First-principles data

Hf2Zr2CN3 (space group R-3m) by GGA-PBE → electronic DOS in a window of about ±0.2 eV centered on the Fermi energy 0.301 states/eV per atom
Cr2O3 (space group R-3c) by rev-vdW-DF2 → largest on-site spin moment 2.631 μ_B [experiment: ordered moment 2.76 μB (corundum, for Cr)]
PdPtV$_{6}$ (space group Pm$\bar{3}$, cubic), +1.5% (001) biaxial strain by GGA-PBEsol → density ρ 9.210 g/cc, average nearest-neighbor distance ⟨d$_{NN}$⟩ 2.443 Å, distance from palladium to the closest atom in its first coordination shell 2.651 Å, longest Pd–X distance (X = first-shell neighbor) 2.694 Å, lattice strain perpendicular to the (001) planes -0.985 %
Al$_{2}$Co$_{2}$Cu$_{3}$ (space group R3m, rhombohedral), +1% (0001) biaxial strain by GGA-PBEsol → cell length a 2.636 Å, c 42.43 Å, density ρ 7.074 g/cc, average nearest-neighbor distance ⟨d$_{NN}$⟩ 2.503 Å, distance from cobalt to the closest atom in its first coordination shell 2.426 Å, longest Co–X distance (X = first-shell neighbor) 2.636 Å
CoSe (space group P63/mmc), +1% uniaxial strain along [0001] by LDA (remark: doubtful) → average band velocity magnitude at E$_{F}$ 3.210 10⁵ m/s
BaO$_{6}$PbZr$_{2}$ (space group P4/mmm, tetragonal) by GGA-PBEsol → Voigt–Reuss–Hill shear modulus 87.48 GPa, E$_{VRH}$ 223.3 GPa, elastic constant C$_{11}$ 318.9 GPa, elastic constant C$_{12}$ 92.17 GPa, elastic constant C$_{13}$ 87.34 GPa
S$_{2}$Se$_{3}$Te$_{3}$Zr$_{4}$ (space group P3m1, trigonal) by r2SCAN+rVV10 (remark: doubtful: the gap is so narrow that the bands may be crossed or inverted) → theoretical lowest direct bandgap 0.303 eV
In$_{2}$PSb (space group R3m, rhombohedral), ε = +1.5% along [0001], all other strain components zero by vdW-DF-cx → electronic DOS in a window of about ±0.2 eV centered on the Fermi energy 0.053 states/eV per atom, E(ε) − E(0) 1.982 meV per atom, σ (uniaxial, tension positive) 1.354 GPa
dimolybdenum nitride (space group R$\bar{3}$m, rhombohedral) by revPBE (remark: doubtful: it includes the strain energy of another functional's geometry) → formation energy -0.15 eV atom⁻¹ [experiment: Mo2N (phase not stated): formation enthalpy -19.5 kcal/mol, or -0.282 eV/atom (298.15 K, combustion calorimetry)]
As$_{3}$Cl$_{3}$Cs$_{4}$ (space group Cm, monoclinic), +2% (001) biaxial strain by PBE+D3 → atomic volume 45.1 Å^3/atom
TiV2NbO8 (space group C2/m), +0.8% biaxial strain in the (010) plane by GGA-PBEsol → net magnetization 0.25 μB per atom
tungsten disilicide (space group P6/mmm, hexagonal) by LDA (remark: doubtful: it includes the strain energy of another functional's geometry) → relative energy E$_{rel}$ vs. the MoSi$_{2}$-type polymorph 703.8 meV per atom
NaHgCl3 (space group Pm-3m) by GGA-PBE → atomic volume 29.9 Å^3/atom
siderite (FeCO3) (space group R-3c), +2.25% shear strain between [1-100] and [0001] by MACE-MPA-0 (machine-learned potential) → E(ε) − E(0) 0.387 meV per atom, shear stress component 0.547 GPa
Hf$_{2}$KLaO$_{6}$ (space group Amm2, orthorhombic) by GGA-PBE → cell length a 8.299 Å, unit cell dimension b 5.811 Å, c 5.848 Å, density ρ 7.430 g/cc, average nearest-neighbor distance ⟨d$_{NN}$⟩ 2.192 Å
NiPdSi$_{2}$ (space group P2$_{1}$, monoclinic) by PET-OMat-S (machine-learned potential) (remark: without LO-TO splitting) → highest phonon wavenumber at q = 0 (without LO–TO splitting) 328 1/cm